Formula; Symmetry; Case; Functional; Remark; Result
mercury zinc selenide HgZn3Se4; P3m1; (11-20) slab, film thickness 6.1 Å; HISS; doubtful: it includes the strain energy of another functional's geometry; surface energy per unit area 0.30 J/m2
Ag2HPO4; P3112; Li on the Ag site (5-fold site), 1 in every 6 substituted; DFT (PBEsol); -; substitution energy E_sub -3.41 eV
Co-Ni-Al compound Co2NiAl3; P3m1; -; PET-OMat-S (machine-learned potential); -; "elastic stiffness constant C44 42.23 GPa; ν (Hill average) 0.321; longitudinal sound velocity vl (polycrystalline) 5.865 km/s; polycrystalline transverse sound velocity 3.012 km/s; ΘD (elastic) 430.2 K"
antifluorite K2Po; -; -; HSE06 hybrid DFT; -; computed Eg 2.30 eV
Sn5C3Ge2; P3m1; neutral Sn vacancy (site 1 of 5), 30-atom cell; DFT (PBEsol); -; DOS within ~0.4 eV of EF 0.260 states/eV per atom
Au-Cu compound Au5Cu; P-62m; (10-10) slab, film thickness 12.7 Å; HSEsol; doubtful: it includes the strain energy of another functional's geometry; surface energy per unit area 1.25 J/m2
L12-ordered Fe3Pt; -; Zn on the Pt site, 1 in every 8 substituted; r2SCAN meta-GGA; -; "length of lattice vector a 3.732 angstrom; ⟨d⟩ from the doped site to its 12 NNs 2.607 angstrom; atomic volume change ΔΩ/Ω0 -0.881 %"
zirconium zinc silicide Zr2ZnSi; Amm2; (010) slab, film thickness 7.6 Å; r2SCAN meta-GGA; -; E_vac − EF 3.84 eV
InAl4Sb5; I-4; (100) surface, 9.8 Å film; r2SCAN meta-GGA; doubtful: it includes the strain energy of another functional's geometry; surface energy per unit area 0.96 J/m2
scandium rhodium silicide ScRh3Si7; R-3c; -; PBEsol+DMFT; -; "largest long-lived d-shell local moment in the paramagnetic state 0.028 μB; instantaneous d-shell moment (maximum over sites) 1.150 μB"
Cs2Al2P2O9; P-1; neutral P vacancy, 45-atom cell; r2SCAN meta-GGA; -; "mean outward relaxation of the nearest neighbours around the defect -0.342 angstrom; maximum atomic displacement in the host lattice 1.576 angstrom"
Mg-Co-Zn compound MgCoZn12; C2/m; -; OFR2; -; DOS within ~0.4 eV of EF 0.280 states/eV per atom
cubic perovskite BaNbO3; Pm-3m; Sb substituting for Nb, 1 in 8; rev-vdW-DF2; doubtful: the k-mesh, or the interpolation on it, may be too coarse; DOS within ~0.4 eV of EF 0.316 states/eV per atom
iron rhodium sulfide FeRhS4; P21/c; (010) slab, film thickness 11.0 Å; PBEsol+DMFT; -; "largest long-lived d-shell local moment in the paramagnetic state 0.849 μB; instantaneous d-shell moment (maximum over sites) 1.705 μB; quasiparticle mass enhancement 2.098"
Eu2PBr; R-3m; (10-10) surface, 4.9 Å film; HSE06 hybrid DFT; doubtful: it includes the strain energy of another functional's geometry; surface energy per unit area 0.65 J/m2
Pd4Te5S3; P3m1; -; r²SCAN+rVV10; -; DOS within ~0.4 eV of EF 0.427 states/eV per atom
T′-La4Ni3O8; -; -; PBEsol+DMFT; -; "largest long-lived d-shell local moment in the paramagnetic state 0.487 μB; instantaneous d-shell moment (maximum over sites) 1.056 μB"
Fe-Ni compound FeNi2; Cmcm; (001) slab, film thickness 5.2 Å; MACE-MPA-0 (machine-learned potential); -; surface energy per unit area 2.35 J/m2
zinc zirconium fluoride Zn2ZrF8; C2/m; (001) slab, film thickness 12.8 Å; WC; -; computed Eg 4.95 eV
VPt2S3Se3; Cm; atomically thin sheet, 2L; r²SCAN+D3(BJ); -; max. atomic spin moment ms 1.327 μB
lanthanum palladium nickel antimonide La2PdNiSb2; P-6m2; (11-20) slab, film thickness 9.0 Å; vdW-DF2; doubtful: it includes the strain energy of another functional's geometry; surface energy per unit area 0.79 J/m2
tantalum molybdenum selenide TaMo3Se8; Pm; Fe on the Mo site (site 3 of 3), 1 in every 6 substituted; r²SCAN+rVV10; -; DOS within ~0.4 eV of EF 0.145 states/eV per atom
magnesium yttrium arsenide Mg2YAs2; -; (11-20)-oriented film, ~11 Å thick, indexed on the ordered crystal's axes, outermost Mg replaced by Cd; HISS+SOC; -; DOS within ~0.2 eV of EF 0.249 states/eV per atom
hafnium lead carbide Hf2PbC; P63/mmc; N on the C site, 1 in every 8 substituted; r²SCAN+SOC; doubtful: it includes the strain energy of another functional's geometry; substitution energy E_sub -0.92 eV